Calculated properties

- TiTaNbCo9 (P4mm): PET-OMat-S (machine-learned potential) formation energy from the elements -0.22 eV per atom
- Gd3Ni3Sb4 (Fdd2): PBE+U formation energy from the elements -0.78 eV per atom
- TeSeO6 (Pmma): PBE (remark: doubtful) formation energy from the elements -0.25 eV per atom
- LaTiSbO6 (P312): PBE formation energy from the elements -2.63 eV per atom
- beta-tin nitride (P6_3/m): PBE formation energy from the elements 0.33 eV per atom
- LiAlBiNbO6 (Pm): r2SCAN (remark: doubtful: it includes the strain energy of another functional's geometry) formation energy from the elements -2.46 eV per atom
- BiSc6InN8 (C2/m): LDA formation energy from the elements -1.62 eV per atom
- Li6MnCl8 (Fm-3m): LDA formation energy from the elements -1.82 eV per atom
- Li6NSb (P-6m2): SCAN (remark: doubtful: it includes the strain energy of another functional's geometry) formation energy from the elements -0.37 eV per atom
- SbScSe2Te (R3m): r2SCAN+D3(BJ) formation energy from the elements -0.93 eV per atom
- Ge2BiSbTe5 (R3m): rev-vdW-DF2 formation energy from the elements -0.12 eV per atom
- CoNi2Si6 (Cmcm): revPBE (remark: doubtful: it includes the strain energy of another functional's geometry) formation energy from the elements -0.32 eV per atom
- Ta2O5 (Pmmn): LDA (remark: doubtful) formation energy from the elements -3.32 eV per atom; vs measured: Ta2O5 (phase not stated): formation enthalpy = -486 kcal/mol (298 K)
- WTiS2Te2 (P3m1): PBE+D3(BJ) formation energy from the elements -0.70 eV per atom
- Pb2RuZrO6 (I4/m): PBEsol formation energy from the elements -1.82 eV per atom
- tantalum carbide (P6_3/mmc): PET-OMAD-S (machine-learned potential) formation energy from the elements -0.47 eV per atom; vs measured: TaC (Fm-3m): formation enthalpy = -144.1 kJ/mol (298 K)